First-principles data

CaLa2O2 (I4/mmm)
functional: DFT (PBEsol)
lowest optical phonon at the zone centre (negative if imaginary): 65.19 cm⁻¹

tetragonal Ag₂Cu₅ (#139)
functional: EAM (force field)
lowest optical phonon at the zone centre (negative if imaginary): 66.58 cm⁻¹

FeCoPt (Imm2)
functional: SevenNet-0 (machine-learned potential)
lowest optical phonon at the zone centre (negative if imaginary): 115.3 cm⁻¹

tetragonal Cr₈Co (#139)
functional: SevenNet-l3i5 (machine-learned potential)
lowest optical phonon at the zone centre (negative if imaginary): 124.0 cm⁻¹